Calculated properties

Q: What does RPBE give for H diffusion along the Σ5 (210)[001] symmetric tilt grain boundary in bcc W (remark: the same calculation in r2SCAN missed its lab check)?
A: The activation energy for migration of interstitial H along [001] is 0.19 eV and the activation energy for migration of interstitial H along [1-20] is 0.72 eV.